DFT results

Compound & Symmetry & Case & Functional & Remark & Result & lab value \\
\hline
Zr$_{2}$HfGeSe$_{8}$ & #25 & - & r²SCAN & doubtful: it includes the strain energy of another functional's geometry & E$_{form}$ -1.07 eV/atom & - \\
Ge2SiN4 & Cc & -1.5% biaxial strain in the (010) plane & PBEsol & - & CBM effective mass 0.31 m0 & - \\
Na3Gd3GaAs4 & P63mc & - & PBE+U & - & volume 24.9 Å³ per atom & - \\
ZnMgPI & #156 & under biaxial strain of -0.8% in the (0001) plane & PBEsol & - & ε$_{⊥}$ (normal to the (0001) plane) 0.443 % & - \\
AlInO$_{3}$ & #155 & under biaxial strain of -2.4% in the (10$\bar{1}$0) plane & PBEsol & - & calculated band-gap energy 2.34 eV & - \\
HfZnNa$_{2}$O$_{4}$ & #12 & - & r²SCAN & - & volume 11.5 Å³ per atom & - \\
NbTiN$_{2}$ & #12 & -1.6% [100] uniaxial strain & LDA & - & volume 9.7 Å³ per atom & - \\
BaGeF$_{6}$ & #166 & under biaxial strain of +1.6% in the (0001) plane & MACE-MPA-0 (machine-learned potential) & - & energy difference ΔE with respect to the unstrained lattice 2.129 meV atom⁻¹; average in-plane stress (tensile positive) 1.375 GPa & - \\
NbWO5 & Pmc21 & - & PBEsol & - & N(E) within ~0.4 eV of E$_{F}$ 0.289 states/eV per atom & - \\
AlInCu$_{2}$O$_{4}$ & #12 & under biaxial strain of -0.5% in the (010) plane & PBEsol & - & volume 11.7 Å³ per atom & - \\
AlCuGeSe$_{4}$ & #82 & under biaxial strain of +2% in the (100) plane & PBEsol & - & calculated band-gap energy 0.85 eV & unstrained AlCuGeSe4 (tetragonal): band gap 2.25 eV \\
zinc-blende FeO & F-43m & - & PBEsol & not the ground state & magnetic moment 1.97 Bohr magnetons per atom & - \\
KLaO$_{2}$ & #194 & - & SCAN & doubtful: it includes the strain energy of another functional's geometry & E$_{form}$ -2.73 eV/atom & - \\
RhO$_{2}$ & #141 & - & BLYP & - & volume 12.7 Å³ per atom & - \\
B2 RuSc & - & under biaxial strain of -0.75% in the (001) plane & PBE & without LO-TO splitting & maximum zone-center phonon frequency (no LO-TO splitting) 214 cm-1 & - \\
GaInN$_{2}$ & #8 & - & revPBE+D3(BJ) & - & harmonic average of the effective mass of holes over crystal directions 0.204 m0 & - \\
HfSSe & R3m & - & PBE+D3(BJ) & - & volume 22.8 Å³ per atom & - \\
PdCoFe$_{2}$ & #38 & with the lattice vectors of Fe$_{2}$CoNi & PBEsol & - & N(E) within ~0.4 eV of E$_{F}$ 0.909 states/eV per atom; spin polarisation of the electronic states near the Fermi level -46.16 %; maximum local spin moment 2.724 Bohr magnetons & - \\
cristobalite-like BPO$_{4}$ & - & - & r²SCAN & without LO-TO splitting & maximum zone-center phonon frequency (no LO-TO splitting) 1128 cm-1 & - \\
Mg$_{2}$PI & #160 & - & SevenNet-l3i5+D3(BJ) (machine-learned potential) & - & frequency of the lowest Γ-point optical mode (negative values denote imaginary frequencies) 24.27 cm-1 & - \\
Nb$_{3}$Ta$_{2}$ZrN$_{6}$ & #12 & at a pressure of 12 GPa & r²SCAN & - & N(E) within ~0.4 eV of E$_{F}$ 0.398 states/eV per atom & - \\
Al$_{2}$TeSe & #160 & - & PBE+D3(BJ) & - & volume 27.4 Å³ per atom & - \\
WMo2 & P-3m1 & -1.2% uniaxial strain along [0001] & EAM (force field) & - & energy difference ΔE with respect to the unstrained lattice 2.479 meV atom⁻¹; uniaxial tensile stress (negative in compression) -4.249 GPa & - \\
NiB$_{2}$C$_{2}$ & #58 & - & PBE & - & magnetic moment 0.00 Bohr magnetons per atom & - \\
AgNb & #129 & under biaxial strain of +0.5% in the (001) plane & r²SCAN & - & ε$_{⊥}$ (normal to the (001) plane) -0.525 % & - \\
Al$_{2}$CuRu & #123 & - & PBE & - & elastic constant C$_{13}$ 116.2 GPa; elastic constant C$_{33}$ 224.2 GPa; elastic constant C$_{44}$ 99.74 GPa & - \\
alpha-SnCN$_{2}$H$_{5}$I$_{3}$ & #38 & - & HSE06@PBE & - & calculated min. direct gap 1.267 eV & - \\
CoMnO2 & R-3m & - & PET-OMat-S (machine-learned potential) & - & volume 10.7 Å³ per atom & - \\
Si$_{2}$CO$_{6}$ & #5 & -1.2% [010] uniaxial strain & MACE-MPA-0 (machine-learned potential) & - & volume 10.7 Å³ per atom & - \\
CuGeAl$_{2}$S$_{5}$ & #156 & - & LDA & doubtful & N(E) within ~0.2 eV of E$_{F}$ 0.337 states/eV per atom & - \\
NbTaN$_{2}$ & #44 & - & PBE & - & volume 10.9 Å³ per atom & - \\
BiNaTeSe & #156 & ordered, space group P3m1, 33% unlike pairs & PBE & - & calculated band-gap energy 0.84 eV & - \\